Simulation summary

Ni in Fm-3m by DFT-PBE → bulk modulus 200 GPa [expt.: bulk modulus 190 GPa (polycrystal, 300 K)]
AlGaB2N4 in P-6m2 by MACE-MPA-0+D3(BJ) (machine-learned potential) → shear modulus (Hill average) 45.61 GPa, Young's modulus (Hill average) 122.8 GPa, elastic constant C11 479.1 GPa, elastic constant C12 360.1 GPa, elastic constant C13 19.04 GPa, elastic constant C33 68.98 GPa